Q: What does r2SCAN meta-GGA give for the GaCu4Pd7(10-10) surface [#164] (3.7 Å film)?
A: The work function is 4.7 eV.

Q: What does GGA-PBEsol give for neutral fluorine in an interstitial position (F_i) in K2SiH6 [#225] (36-atom cell, from the pure elements)?
A: The defect formation energy is -3.2 eV.

Task: estimate the HSE06 hybrid DFT result for the AgPt(10-10) surface [#164] (9.6 Å film).
Answer: computed band gap 0.0 eV

Task: estimate the PBEsol+DMFT result for a (0001) slab of Fe2Ru2V3 (about 12 Å thick (on the ordered crystal's own axes), with Co for the outermost Fe).
Answer: largest lasting moment of a d shell in the paramagnet 0.941 μB, largest instantaneous moment of a d shell 2.021 μB and mass enhancement of the quasiparticles 1.611

Task: estimate the r2SCAN+rVV10 result for Cr2AlInSe6 [Cm].
Answer: net moment 0.6 μB/atom

Task: estimate the r2SCAN meta-GGA result for the (100) surface of Ti3TaW4 [Cmm2] (4.7 Å film).
Answer: mean distance to the nearest neighbour 2.577 Å, distance between the film's outermost nuclei 3.187 Å and shortest distance between two atoms 2.479 Å

Task: estimate the HSEsol result for CdSn3Se4 [R-3m].
Answer: computed gap between filled and empty levels 0.117 eV

Q: What does r2SCAN meta-GGA give for a neutral tantalum antisite on the platinum site (TaPt) (next to 9 Pt and 3 Ta) in Pt7Ta [#12] (32-atom cell)?
A: The mean outward shift of the defect site's first shell of neighbours is -0.011 Å and the largest shift of a host atom is 0.166 Å.

Task: estimate the vdW-DF-cx result for a neutral Ti-on-La antisite in LaTiSb2 [P4/nmm] (32-atom cell).
Answer: density of states within about 0.4 eV of the Fermi level 0.807 states/eV per atom

Q: What does r2SCAN meta-GGA give for P substituting for As (site 3 of 3) in Ba2Au3CuAs4 [C222] (1 in 12)?
A: The substitution energy is 0.0 eV.

Q: What does r2SCAN meta-GGA give for the NbHf4N4(001) surface [#87] (4.5 Å film)?
A: The mean distance to the nearest neighbour is 2.183 Å, the distance between the film's outermost nuclei is 2.404 Å and the shortest distance between two atoms is 2.173 Å.

Q: What does r2SCAN+D3(BJ)-ATM give for the (11-20) surface of V4AuC2S [P-6m2] (6.0 Å film)?
A: The work function is 4.3 eV.

Task: estimate the GGA-PBEsol result for platinum substituting for rhodium (PtRh) in Rh2IrHf [#123] (1 in 16).
Answer: density of states within about 0.4 eV of the Fermi level 0.820 states/eV per atom

Q: What does HSE06 hybrid DFT give for gallium substituting for tellurium (GaTe) in Cs2TeO3 [#143] (1 in 6)?
A: The computed widest gap near the Fermi level is 3.556 eV, the computed gap between filled and empty levels is 0.919 eV, the net spin moment of the cell is 1 μB and the largest spin moment on one atom is 0.304 μB.

Task: estimate the HSE03 result for the Al7Mg2Ca3(100) surface [#12] (13.8 Å film) (remark: doubtful: it includes the strain energy of another functional's geometry).
Answer: surface energy 0.8 J/m2

Task: estimate the vdW-DF-cx result for the TiSc4As5(110) surface [#87] (11.9 Å film).
Answer: work function 3.9 eV

Task: estimate the GGA-PBEsol result for CoRhSrSi2 [#119].
Answer: density of states within about 0.2 eV of the Fermi level 0.377 states/eV per atom, shear modulus (Hill average) 72.36 GPa, Young's modulus (Hill average) 174.5 GPa, elastic constant C11 218.2 GPa, elastic constant C12 87.84 GPa and elastic constant C13 59.98 GPa

Q: What does HSE12s give for the Ra2GeO4(001) surface [#139] (20.0 Å film) (remark: doubtful: it includes the strain energy of another functional's geometry)?
A: The surface energy is 0.2 J/m2.

Task: estimate the GGA-PBEsol result for the GaTi3(111) surface [#221] (6.9 Å film).
Answer: surface energy 2.1 J/m2

Q: What does MACE-MPA-0 (machine-learned potential) give for Pd substituting for Cu in CaCu2Ga3 [P6/mmm] (1 in 12)?
A: The substitution energy is -1.1 eV.

Task: estimate the HSE06 hybrid DFT result for the Sn2PbCs2Te4(010) surface [#12] (4.4 Å film).
Answer: electron affinity 3.5 eV

Q: What does BEEF-vdW give for a neutral gold vacancy (VAu) (site 1 of 3) in Al3AgAu4Ca2 [#115] (30-atom cell, from the pure elements) (remark: doubtful: it includes the strain energy of another functional's geometry)?
A: The defect formation energy is 0.8 eV.

Q: What does GGA-PBEsol give for the AlGaNAs(100) surface [#31] (13.9 Å film)?
A: The mean distance to the nearest neighbour is 2.041 Å, the distance between the film's outermost nuclei is 13.45 Å and the shortest distance between two atoms is 1.809 Å.

Q: What does r2SCAN meta-GGA give for V2BiGaO8 [#2] (remark: doubtful)?
A: The hole mass (harmonic mean over directions) is 1.659 m_e.

Task: estimate the r2SCAN+D3(BJ)-ATM result for nitrogen substituting for oxygen (NO) (site 8 of 8) in TiHfSi2O8 [#6] (1 in 32).
Answer: substitution energy 4.6 eV

Task: estimate the r2SCAN meta-GGA result for the AlIn2La6(10-10) surface [#189] (14.6 Å film).
Answer: computed band gap 0.0 eV

Task: estimate the MS1 result for MnFrBr3 [#194] (remark: not the ground state).
Answer: net moment 1.0 μB/atom

Q: What does MS0 give for palladium substituting for rhodium (PdRh) in RhScLiSb [#216] (1 in 8)?
A: The computed widest gap near the Fermi level is 0.838 eV and the computed gap between filled and empty levels is 0.000 eV.

Q: What does r2SCAN meta-GGA give for a (001) slab of Cu8AgPt3 (about 13 Å thick ({111} on the underlying cubic axes), with Co for the outermost Cu) (remark: doubtful: the cells may differ in a second way, such as a distortion that only some of them made, so their differences needn't come from the stated change)?
A: The work function is 5.0 eV.

Task: estimate the DFT-LDA result for the RhIr2Cr(100) surface [#40] (8.5 Å film) (remark: doubtful: it includes the strain energy of another functional's geometry).
Answer: surface energy 3.0 J/m2

Q: What does r2SCAN meta-GGA give for a (010) slab of AlCa2Si (about 11 Å thick (on the ordered crystal's own axes), with Li for the outermost Ca)?
A: The density of states within about 0.2 eV of the Fermi level is 0.526 states/eV per atom.

Task: estimate the HSE06 hybrid DFT result for a neutral Ni vacancy in Hf2ZrNi4Sb4 [I-42m] (33-atom cell, from the pure elements) (remark: doubtful: it includes the strain energy of another functional's geometry).
Answer: defect formation energy 1.7 eV